{"compound": "GaAg2Li", "space_group": "Fm-3m, #225", "method": "PBEsol", "remark": "doubtful: the k-mesh, or the interpolation on it, may be too coarse", "average DOS within approximately ±0.4 eV of the Fermi level [states/eV per atom]": 0.254}
{"compound": "TiWGe2Si2", "space_group": "C2", "system": "(100) surface, 8.3 Å film", "method": "PBEsol", "workfunction [eV]": 4.47}